PBEsol+DMFT run on Fe2BiSb3F16 (No. 8) (remark: doubtful: differences from other cells or methods may come from unequal k-meshes, smearings or other settings) finished: theoretical band gap = 3.89 eV